Calculations on the reaction cyclo[C(CHCH2)CHCHCHCH]* + O* → cyclo[C(CHCH)CHCHCHCH]* + OH* on Rh(111) with harmonic transition-state theory on r²SCAN+rVV10//rev-vdW-DF2 (remark: the same calculation in rev-vdW-DF2 missed its lab check on barriers; the slab's lower magnetic state isn't used) yield a 200 °C forward rate constant per site at unit coverages, log10(k/s⁻¹) of -1.3, a 300 °C forward rate constant per site at unit coverages, log10(k/s⁻¹) of 1.2, a 400 °C forward rate constant per site at unit coverages, log10(k/s⁻¹) of 3.0 and a base-10 logarithm of the per-site reverse rate constant in s⁻¹ at 300 °C and unit coverages of 2.3. With harmonic transition-state theory on r²SCAN+rVV10//rev-vdW-DF2, we obtain for dissociation of adsorbed CN into C and N adatoms on the Al-terminated Al₃Ti(110) surface (remark: the same calculation in rev-vdW-DF2 missed its lab check on barriers) a log10 k_fwd (s⁻¹) at 200 °C of 2.2, a log10 k_fwd (s⁻¹) at 300 °C of 4.1, a log10 k_fwd (s⁻¹) at 400 °C of 5.5 and a base-10 logarithm of the per-site reverse rate constant in s⁻¹ at 300 °C and unit coverages of 0.3. With harmonic transition-state theory on optB88-vdW//rev-vdW-DF2, we obtain for cyclo[CCH₂CH₂CHCCHCH₂CH]_ads → cyclo[CCCH₂CH₂CCHCH₂CH]_ads + H_ads at the iridium (111) surface (remark: the same calculation in rev-vdW-DF2 missed its lab check on barriers) a log10 k_fwd (s⁻¹) at 200 °C of 9.7, a log10 k_fwd (s⁻¹) at 300 °C of 10.3, a log10 k_fwd (s⁻¹) at 400 °C of 10.8 and a base-10 logarithm of the per-site reverse rate constant in s⁻¹ at 300 °C and unit coverages of 7.2. With harmonic transition-state theory on rev-vdW-DF2, we obtain for the surface reaction CCCCC_ads → CCCC_ads + C_ads over Mo(321) (remark: this method missed its lab check on barriers) a log10 k_fwd (s⁻¹) at 200 °C of 5.8, a log10 k_fwd (s⁻¹) at 300 °C of 7.1, a log10 k_fwd (s⁻¹) at 400 °C of 8.0 and a base-10 logarithm of the per-site reverse rate constant in s⁻¹ at 300 °C and unit coverages of 6.6. Calculations on the reaction Ru(PhEt)(chd)* → Ru(cyclo[C(CHCH3)CHCHCHCHCH])(chd)* + H* on Ru(0001) precovered with 0.6 PhEt per nm² (1.59 nm² cell, PhEt: ethylbenzene, chd: 1,3-cyclohexadiene) with harmonic transition-state theory on rev-vdW-DF2 (remark: this method missed its lab check on clean surfaces' barriers; may be too fast, as any rise to the separated fragments isn't counted) yield a log10 k_fwd (s⁻¹) at 200 °C of 10.9, a log10 k_fwd (s⁻¹) at 300 °C of 11.3 and a log10 k_fwd (s⁻¹) at 400 °C of 11.6. With harmonic transition-state theory on rev-vdW-DF2, we obtain for the surface reaction CH₃N(CH₂)CH₂CH₂N(CH₃)CH₃_ads → CH₃N(CH)CH₂CH₂N(CH₃)CH₃_ads + H_ads on CoAl(110), Al/Co termination (remark: this method missed its lab check on barriers) a log10 k_fwd (s⁻¹) at 200 °C of 11.5, a log10 k_fwd (s⁻¹) at 300 °C of 11.8, a log10 k_fwd (s⁻¹) at 400 °C of 12.0 and a base-10 logarithm of the per-site reverse rate constant in s⁻¹ at 300 °C and unit coverages of 6.1. With harmonic transition-state theory on r²SCAN+rVV10//rev-vdW-DF2, we obtain for the reaction SiH3N(CH3)2* → SiH2N(CH3)2* + H* on Ni/Si-terminated NiSi(111) precovered with 2.6 Si per nm² (1.16 nm² cell) (remark: the same calculation in rev-vdW-DF2 missed its lab check on clean surfaces' barriers; the saddle is mainly another motion than the bond's breaking; may be too fast, as any rise to the separated fragments isn't counted) a log10 k_fwd (s⁻¹) at 200 °C of 8.6, a log10 k_fwd (s⁻¹) at 300 °C of 9.3, a log10 k_fwd (s⁻¹) at 400 °C of 9.8 and a reactive sticking coefficient at 300 °C (log10) of -0.6. With harmonic transition-state theory on RPBE//rev-vdW-DF2, we obtain for the reaction HCOO* → CO2* + H* on Ni(111) a log10 k_fwd (s⁻¹) at 200 °C of 2.4, a log10 k_fwd (s⁻¹) at 300 °C of 4.3, a log10 k_fwd (s⁻¹) at 400 °C of 5.7 and a base-10 logarithm of the per-site reverse rate constant in s⁻¹ at 300 °C and unit coverages of -0.9. Calculations on the reaction Ti(CH3CH(CH3)O)2(NH3)* → Ti(CH3CH(CH3)O)2(NH2)* + H* on N/Ti-terminated TiN(100) with harmonic transition-state theory on optB88-vdW//rev-vdW-DF2 (remark: the same calculation in rev-vdW-DF2 missed its lab check on barriers; the barrier may be too low, as DFT didn't follow the whole path) yield a log10 k_fwd (s⁻¹) at 200 °C of 8.7, a log10 k_fwd (s⁻¹) at 300 °C of 9.3, a log10 k_fwd (s⁻¹) at 400 °C of 9.7 and a base-10 logarithm of the per-site reverse rate constant in s⁻¹ at 300 °C and unit coverages of 5.4. With harmonic transition-state theory on optB88-vdW//rev-vdW-DF2, we obtain for the TaN(10-11) surface reaction TaCl₃* → TaCl₂* + Cl* (ε phase, N-terminated slab) (remark: the same calculation in rev-vdW-DF2 missed its lab check on barriers) a log10 k_fwd (s⁻¹) at 200 °C of 9.4, a log10 k_fwd (s⁻¹) at 300 °C of 10.0, a log10 k_fwd (s⁻¹) at 400 °C of 10.3, a base-10 logarithm of the per-site reverse rate constant in s⁻¹ at 300 °C and unit coverages of 5.9 and a reactive sticking coefficient at 300 °C (log10) of 0.0. With harmonic transition-state theory on optB88-vdW//rev-vdW-DF2, we obtain for the reaction CH3I* → CH3* + I* on Ru/Si-terminated CsCl-type RuSi(110) (remark: the same calculation in rev-vdW-DF2 missed its lab check on barriers) a log10 k_fwd (s⁻¹) at 200 °C of 3.8, a log10 k_fwd (s⁻¹) at 300 °C of 5.3, a log10 k_fwd (s⁻¹) at 400 °C of 6.4, a base-10 logarithm of the per-site reverse rate constant in s⁻¹ at 300 °C and unit coverages of -1.8 and a reactive sticking coefficient at 300 °C (log10) of -3.2. With harmonic transition-state theory on optB88-vdW//rev-vdW-DF2, we obtain for the reaction Al(C2H5)* → Al* + C2H5* on Al/Ni-terminated NiAl(110) (remark: the same calculation in rev-vdW-DF2 missed its lab check on barriers) a log10 k_fwd (s⁻¹) at 200 °C of -2.5, a log10 k_fwd (s⁻¹) at 300 °C of 0.1, a log10 k_fwd (s⁻¹) at 400 °C of 1.8 and a base-10 logarithm of the per-site reverse rate constant in s⁻¹ at 300 °C and unit coverages of 10.4. With harmonic transition-state theory on RPBE//rev-vdW-DF2, we obtain for MoOBr₄* → MoOBr₃* + Br* on the Mo/N-terminated β-Mo₂N(001) surface a log10 k_fwd (s⁻¹) at 200 °C of 12.4, a log10 k_fwd (s⁻¹) at 300 °C of 12.4, a log10 k_fwd (s⁻¹) at 400 °C of 12.4, a base-10 logarithm of the per-site reverse rate constant in s⁻¹ at 300 °C and unit coverages of 4.2 and a reactive sticking coefficient at 300 °C (log10) of 0.0. With harmonic transition-state theory on RPBE//rev-vdW-DF2, we obtain for MoOCl₃(a) → MoCl₃(a) + O(a) on the Si-terminated (112) face of the tetragonal polymorph of MoSi₂ (remark: the saddle has no imaginary mode on a rigid slab; it probably has a faster way to split) a log10 k_fwd (s⁻¹) at 200 °C of 8.0, a log10 k_fwd (s⁻¹) at 300 °C of 8.8, a log10 k_fwd (s⁻¹) at 400 °C of 9.4, a base-10 logarithm of the per-site reverse rate constant in s⁻¹ at 300 °C and unit coverages of -2.4 and a reactive sticking coefficient at 300 °C (log10) of 0.0. Calculations on *SiF₂I → *SiFI + *F on Mo₃Si(110) (Si-terminated) with harmonic transition-state theory on r²SCAN+rVV10//rev-vdW-DF2 (remark: the same calculation in rev-vdW-DF2 missed its lab check on barriers) yield a log10 k_fwd (s⁻¹) at 200 °C of 3.5, a log10 k_fwd (s⁻¹) at 300 °C of 5.1, a log10 k_fwd (s⁻¹) at 400 °C of 6.2 and a base-10 logarithm of the per-site reverse rate constant in s⁻¹ at 300 °C and unit coverages of 9.0. With harmonic transition-state theory on rev-vdW-DF2, we obtain for the dissociation of adsorbed SiHI into adsorbed SiI and H on Cu(111) (remark: this method missed its lab check on barriers) a log10 k_fwd (s⁻¹) at 200 °C of 9.0, a log10 k_fwd (s⁻¹) at 300 °C of 9.6, a log10 k_fwd (s⁻¹) at 400 °C of 10.1 and a base-10 logarithm of the per-site reverse rate constant in s⁻¹ at 300 °C and unit coverages of 10.6. With harmonic transition-state theory on RPBE//rev-vdW-DF2, we obtain for the surface reaction Al(CH₃CH(CH₂)CH₃)Cl₂(ads) → Al(CH₃CH(CH₂)CH₃)Cl(ads) + Cl(ads) on aluminum-terminated RuAl(100) a log10 k_fwd (s⁻¹) at 200 °C of 9.1, a log10 k_fwd (s⁻¹) at 300 °C of 9.8, a log10 k_fwd (s⁻¹) at 400 °C of 10.3, a base-10 logarithm of the per-site reverse rate constant in s⁻¹ at 300 °C and unit coverages of 11.6 and a reactive sticking coefficient at 300 °C (log10) of 0.0. Calculations on CHNH₂* → NH₂* + CH* on the Si-terminated TiSi(210) surface (b < c < a) with harmonic transition-state theory on rev-vdW-DF2 (remark: this method missed its lab check on barriers) yield a log10 k_fwd (s⁻¹) at 200 °C of 2.6, a log10 k_fwd (s⁻¹) at 300 °C of 4.6, a log10 k_fwd (s⁻¹) at 400 °C of 6.0 and a base-10 logarithm of the per-site reverse rate constant in s⁻¹ at 300 °C and unit coverages of 2.6. With harmonic transition-state theory on optB88-vdW//rev-vdW-DF2, we obtain for *SiCl₃I → *SiCl₂I + *Cl on CoSi₂(111) (Si-terminated) (remark: the same calculation in rev-vdW-DF2 missed its lab check on barriers) a log10 k_fwd (s⁻¹) at 200 °C of 1.6, a log10 k_fwd (s⁻¹) at 300 °C of 3.7, a log10 k_fwd (s⁻¹) at 400 °C of 5.1, a base-10 logarithm of the per-site reverse rate constant in s⁻¹ at 300 °C and unit coverages of -2.9 and a reactive sticking coefficient at 300 °C (log10) of -8.2. With harmonic transition-state theory on RPBE//rev-vdW-DF2, we obtain for *SiH₃Cl → *SiH₂Cl + *H on Mo₅Si₃(110) (Si-terminated) (remark: the barrier may be too low, as DFT didn't follow the whole path; it probably has a faster way to split) a log10 k_fwd (s⁻¹) at 200 °C of 12.7, a log10 k_fwd (s⁻¹) at 300 °C of 12.7, a log10 k_fwd (s⁻¹) at 400 °C of 12.7, a base-10 logarithm of the per-site reverse rate constant in s⁻¹ at 300 °C and unit coverages of 6.5 and a reactive sticking coefficient at 300 °C (log10) of 0.0. Calculations on BBB* ⟶ B2* + B* at the Ni-terminated (100) facet of δ-phase Ni₂Si (lattice constants b < a < c) with harmonic transition-state theory on r²SCAN+rVV10//rev-vdW-DF2 (remark: the same calculation in rev-vdW-DF2 missed its lab check on barriers; the saddle has no imaginary mode on a rigid slab; the surface itself rearranges) yield a log10 k_fwd (s⁻¹) at 200 °C of 6.1, a log10 k_fwd (s⁻¹) at 300 °C of 7.3, a log10 k_fwd (s⁻¹) at 400 °C of 8.1 and a base-10 logarithm of the per-site reverse rate constant in s⁻¹ at 300 °C and unit coverages of 11.0. With harmonic transition-state theory on r²SCAN+rVV10//rev-vdW-DF2, we obtain for the surface reaction CH₂CH_ads → CH₂_ads + CH_ads over W(110) (remark: the same calculation in rev-vdW-DF2 missed its lab check on barriers) a log10 k_fwd (s⁻¹) at 200 °C of 4.6, a log10 k_fwd (s⁻¹) at 300 °C of 6.1, a log10 k_fwd (s⁻¹) at 400 °C of 7.2 and a base-10 logarithm of the per-site reverse rate constant in s⁻¹ at 300 °C and unit coverages of -1.9. Calculations on the CH₂CHCH* → CH₂CHC* + H* step on the Si-terminated PtSi(011) slab (axes b < a < c) with harmonic transition-state theory on rev-vdW-DF2 (remark: this method missed its lab check on barriers) yield a log10 k_fwd (s⁻¹) at 200 °C of -9.0, a log10 k_fwd (s⁻¹) at 300 °C of -5.2, a log10 k_fwd (s⁻¹) at 400 °C of -2.5 and a base-10 logarithm of the per-site reverse rate constant in s⁻¹ at 300 °C and unit coverages of 3.5. Calculations on the reaction Co(acac)2* → Co(CH3C(O)CHC(CH2)O)(acac)* + H* on Co/Si-terminated CoSi(100) (acac: acetylacetonate) with harmonic transition-state theory on RPBE//rev-vdW-DF2 yield a log10 k_fwd (s⁻¹) at 200 °C of 3.3, a log10 k_fwd (s⁻¹) at 300 °C of 4.7, a log10 k_fwd (s⁻¹) at 400 °C of 5.7, a base-10 logarithm of the per-site reverse rate constant in s⁻¹ at 300 °C and unit coverages of 9.9 and a reactive sticking coefficient at 300 °C (log10) of -13.3. With harmonic transition-state theory on r²SCAN+rVV10//rev-vdW-DF2, we obtain for cyclo[CH(SiCl)CHCHCHCH](ads) → cyclo[CH(Si)CHCHCHCH](ads) + Cl(ads) over Si-terminated NbSi₂ (10-12) (remark: the same calculation in rev-vdW-DF2 missed its lab check on barriers; the barrier may be too low, as DFT didn't follow the whole path) a log10 k_fwd (s⁻¹) at 200 °C of 8.9, a log10 k_fwd (s⁻¹) at 300 °C of 9.5, a log10 k_fwd (s⁻¹) at 400 °C of 9.9 and a base-10 logarithm of the per-site reverse rate constant in s⁻¹ at 300 °C and unit coverages of 3.5. Calculations on the dissociation of adsorbed BHCl₂ into adsorbed BCl₂ and H on Co(0001) with harmonic transition-state theory on optB88-vdW//rev-vdW-DF2 (remark: the same calculation in rev-vdW-DF2 missed its lab check on barriers) yield a log10 k_fwd (s⁻¹) at 200 °C of 11.3, a log10 k_fwd (s⁻¹) at 300 °C of 11.8, a log10 k_fwd (s⁻¹) at 400 °C of 12.1, a base-10 logarithm of the per-site reverse rate constant in s⁻¹ at 300 °C and unit coverages of 12.3 and a reactive sticking coefficient at 300 °C (log10) of 0.0. Calculations on the surface reaction SiH₄* + F* → SiH₃* + HF* on the Si-terminated (111) surface of C54 TiSi₂ with harmonic transition-state theory on rev-vdW-DF2 (remark: this method missed its lab check on barriers; a pose with a barely broken bond is lower; the barrier may be far too high, as the path may not begin at the reactant's lowest pose) yield a 200 °C forward rate constant per site at unit coverages, log10(k/s⁻¹) of -3.2, a 300 °C forward rate constant per site at unit coverages, log10(k/s⁻¹) of -0.9 and a 400 °C forward rate constant per site at unit coverages, log10(k/s⁻¹) of 0.8. With harmonic transition-state theory on RPBE//rev-vdW-DF2, we obtain for the SiCl₃F* → SiCl₃* + F* step on the Si-terminated IrSi(011) slab (axes b < a < c) (remark: the path may rise further; only an estimate, as no saddle converged; further bonds break past the saddle; the reactant is unbound in this method, so this means little) a log10 k_fwd (s⁻¹) at 200 °C of 1.2, a log10 k_fwd (s⁻¹) at 300 °C of 3.1 and a log10 k_fwd (s⁻¹) at 400 °C of 4.5. With harmonic transition-state theory on rev-vdW-DF2, we obtain for the reaction chain-C6* → CCCC* + C2* on Si-terminated MnP-type RhSi(011) (axes b < a < c) (chain-C6: a chain of bare carbon atoms) (remark: this method missed its lab check on barriers) a log10 k_fwd (s⁻¹) at 200 °C of -4.4, a log10 k_fwd (s⁻¹) at 300 °C of -1.3, a log10 k_fwd (s⁻¹) at 400 °C of 0.9 and a base-10 logarithm of the per-site reverse rate constant in s⁻¹ at 300 °C and unit coverages of 3.1. Calculations on the reaction Al(C2H5)2(acac)* → Al(C2H5)(acac)* + C2H5* on Al/Sc-terminated Al3Sc(111) (acac: acetylacetonate) with harmonic transition-state theory on rev-vdW-DF2 (remark: this method missed its lab check on barriers) yield a log10 k_fwd (s⁻¹) at 200 °C of 1.8, a log10 k_fwd (s⁻¹) at 300 °C of 3.8, a log10 k_fwd (s⁻¹) at 400 °C of 5.2, a base-10 logarithm of the per-site reverse rate constant in s⁻¹ at 300 °C and unit coverages of 1.9 and a reactive sticking coefficient at 300 °C (log10) of -3.3.